monoclinic TaWAs3 (C2/m, No. 12) / PET-OMat-S (machine-learned potential) / volume per atom 18.6 Å^3/atom
hexagonal AlCa3Na3As4 (P63mc, No. 186), silicon incorporated on the arsenic sublattice (4-fold site), 1 in 16 / DFT-PBEsol (remark: doubtful: the moment doesn't fit the electron count, so bands are partly filled on this k-mesh) / computed widest band gap in the vicinity of the Fermi level 0.741 eV / computed HOMO-LUMO gap 0.000 eV
monoclinic Sn2Au (C2/c, No. 15) / DFT-r2SCAN / unit-cell parameter a 8.127 Å / unit-cell parameter b 8.111 Å / c-axis lattice parameter 5.298 Å
trigonal Al2Ga3SbN3As3 (P31m, No. 157), (10-10) surface plane, 5.1 Å film / DFT-r2SCAN / computed minimum vertical band gap 0.712 eV